Q: What does harmonic transition-state theory on RPBE//rev-vdW-DF2 give for the reaction OCHC(C)CHO* → CCCHO* + HCO* on Ir(100)?
A: The log10 k_f(200 °C) in s⁻¹ is 0.0, the log10 k_f(300 °C) in s⁻¹ is 2.2, the log10 k_f(400 °C) in s⁻¹ is 3.7 and the log10 of the reverse reaction rate per site in s⁻¹ at unit coverages and 300 °C is 4.3.

Q: What does harmonic transition-state theory on rev-vdW-DF2 give for CH3CH(CH3)OH* dissociation to CH3C(CH3)OH* and H* on the Mo(110) surface with 2.3 preadsorbed EtCp ligands per nm² (in-plane cell area 1.75 nm²) (remark: this method missed its lab check on clean surfaces' barriers; may be too fast, as any rise to the separated fragments isn't counted)?
A: The log10 k_f(200 °C) in s⁻¹ is 0.8, the log10 k_f(300 °C) in s⁻¹ is 2.9, the log10 k_f(400 °C) in s⁻¹ is 4.3 and the log10(s_r) at 300 °C, with s_r the reactive sticking coefficient without blocking by the layer is -9.6.

Q: What does harmonic transition-state theory on optB88-vdW//rev-vdW-DF2 give for the formation of 2 H* from surface-bound H2 on the (111) facet of Rh with NH already adsorbed at an areal density of 7.9 nm⁻² (in-plane cell area 1.01 nm²) (remark: the same calculation in rev-vdW-DF2 missed its lab check on clean surfaces' barriers; the layer rearranges into a higher form than its reference, and a lower one may exist)?
A: The log10 k_f(200 °C) in s⁻¹ is 6.6, the log10 k_f(300 °C) in s⁻¹ is 7.4, the log10 k_f(400 °C) in s⁻¹ is 7.9, the log10 of the reverse reaction rate per site in s⁻¹ at unit coverages and 300 °C is 10.6 and the log10(s_r) at 300 °C, with s_r the reactive sticking coefficient without blocking by the layer is -5.0.

Q: What does harmonic transition-state theory on RPBE//rev-vdW-DF2 give for the reaction Ru(cyclo[C(CHCH3)CHCHCHCH])(EtCp)* → Ru(EtCp)* + cyclo[C(CHCH3)CHCHCHCH]* on Ru(0001) (remark: an adsorbate's ring lies on the surface, and has nearly left its metal)?
A: The log10 k_f(200 °C) in s⁻¹ is 11.3, the log10 k_f(300 °C) in s⁻¹ is 11.6 and the log10 k_f(400 °C) in s⁻¹ is 11.9.